First-principles data

[r2SCAN] Zr3N2 (R-3c): cell volume per atom = 14.5 Å3/atom